crystal  symmetry  system  functional  VBM depth below vacuum [eV]
In3As2Sb (100)  I-4m2, No. 119  8.9 Å slab  GGA-PBE  4.7
ordered Si1.5Ge0.5C (100)  Imm2, No. 44  9.6 Å slab  GGA-PBEsol  5.3
ordered In0.25Ga0.5Sc0.25N (11-20)  P3m1, No. 156  5.0 Å slab  GGA-PBEsol  4.8
ordered NaBiS1.5Te0.5 (010)  Cm, No. 8  10.4 Å slab  RPBE  4.6